DFT-HSE06 predicts that Sr5Ca in P-62m has a density of states within about 0.4 eV of the Fermi level of 1.228 states/eV per atom.
DFT-r2SCAN predicts that the Bi(Y) defect in β-Y2Si2O7 (substituted fraction x = 1/6) has a substitution energy of 6.9 eV.
DFT-PBEsol gives a Ni4ZnAl3(110) slab in P4/mmm (10.1 Å thick) a surface energy of 1.8 J/m2.
HSE06+D3 predicts that Zr3S5Te in R3 has a hole mass (harmonic mean over directions) of 0.383 m_e.